DFT results

We ran a collision-limit estimate on PBE0-D3(BJ) on the gas-phase reaction Sn(NMe2)(OiPr)3 → Sn(NMe2)(OiPr)2 + OiPr (remark: not checked against measurements) and found that its maximum possible log10 k∞ at 200 °C, k∞ in s⁻¹ is -10.4, its maximum possible log10 k∞ at 300 °C, k∞ in s⁻¹ is -4.8 and its maximum possible log10 k∞ at 400 °C, k∞ in s⁻¹ is -0.8.
We ran a collision-limit estimate on ωB97M-V//PBE0-D3(BJ) on the gas-phase reaction InH3(AsH3) → InH3 + AsH3 (remark: not checked against measurements; at the collision or kT/h limit) and found that its maximum possible log10 k∞ at 400 °C, k∞ in s⁻¹ is 13.1.
We ran a collision-limit estimate on CCSD(T)//PBE0-D3(BJ) on the gas-phase reaction AsCl2(NEt2) → AsCl2 + NEt2 (remark: not checked against measurements) and found that its maximum possible log10 k∞ at 200 °C, k∞ in s⁻¹ is -8.1, its maximum possible log10 k∞ at 300 °C, k∞ in s⁻¹ is -3.3 and its maximum possible log10 k∞ at 400 °C, k∞ in s⁻¹ is 0.1.
When the gas-phase reaction [Mo(OMe)5]2 → 2 Mo(OMe)5 is calculated with a collision-limit estimate on PBE0-D3(BJ) (remark: not checked against measurements; a ground state's spin is unsure), the maximum possible log10 k∞ at 200 °C, k∞ in s⁻¹ is 10.3 and the maximum possible log10 k∞ at 300 °C, k∞ in s⁻¹ is 12.3.
When the gas-phase reaction Si(OMe)3(OPh) → Si(OMe)3 + OPh is calculated with a collision-limit estimate on PBE0-D3(BJ) (remark: not checked against measurements), the maximum possible log10 k∞ at 200 °C, k∞ in s⁻¹ is -27.0, the maximum possible log10 k∞ at 300 °C, k∞ in s⁻¹ is -18.8 and the maximum possible log10 k∞ at 400 °C, k∞ in s⁻¹ is -13.0.
When the gas-phase reaction [Hf(SMe)4]2 → 2 Hf(SMe)4 is calculated with a collision-limit estimate on ωB97M-V//PBE0-D3(BJ) (remark: not checked against measurements), the maximum possible log10 k∞ at 200 °C, k∞ in s⁻¹ is 1.7, the maximum possible log10 k∞ at 300 °C, k∞ in s⁻¹ is 4.8 and the maximum possible log10 k∞ at 400 °C, k∞ in s⁻¹ is 7.0.
When the gas-phase reaction Mo(iPrCp)2H2 → Mo(iPrCp)H2 + iPrCp is calculated with a collision-limit estimate on PBE0-D3(BJ) (remark: not checked against measurements; a ground state's spin is unsure), the maximum possible log10 k∞ at 200 °C, k∞ in s⁻¹ is -29.0, the maximum possible log10 k∞ at 300 °C, k∞ in s⁻¹ is -19.7 and the maximum possible log10 k∞ at 400 °C, k∞ in s⁻¹ is -13.2.
When the gas-phase reaction P(NEt2)3 → P(NEt2)2 + NEt2 is calculated with a collision-limit estimate on ωB97M-V//PBE0-D3(BJ) (remark: not checked against measurements), the maximum possible log10 k∞ at 200 °C, k∞ in s⁻¹ is -9.5, the maximum possible log10 k∞ at 300 °C, k∞ in s⁻¹ is -4.1 and the maximum possible log10 k∞ at 400 °C, k∞ in s⁻¹ is -0.4.